[DFT-HSE06] rubidium silver telluride (RbAg3Te2) (#12): calculated band gap = 0.98 eV
[DFT-r2SCAN] sodium cerium phosphide (Na2CeP2) (#164): formation energy = -0.96 eV per atom
[DFT-HSE06] KHgBrCl (#139): calculated band gap = 1.04 eV
[r2SCAN+rVV10] radium molybdenum telluride (RaMo3Te3) (#176): average volume per atom = 26.9 Å³ per atom
[HSE06+D3] La2Bi3Te3I9 (#8): magnetic moment per atom = 0.00 μB per atom
[DFT-r2SCAN] SbS2 (#12): crystallographic density Dx = 3.66 g/cm^3, signed distance to the hull of all other phases (positive above) = 24 meV per atom, atomization energy per atom = 3.05 eV per atom
[DFT-r2SCAN] rhombohedral double perovskite Ba2BiSbO6: conduction-band density of states effective mass = 0.77 m_0, lightest principal electron mass = 0.36 m_0, maximum directional electron effective mass = 0.38 m_0, energy of the next band above the CBM at the same k-point, relative to the CBM = 2.53 eV, m*_DOS,h = 3.01 m_0, smallest principal effective mass of holes = 0.80 m_0
[r2SCAN+rVV10] In3Ta3O6(BO3)2 (P-62m): magnetic moment per atom = 0.00 μB per atom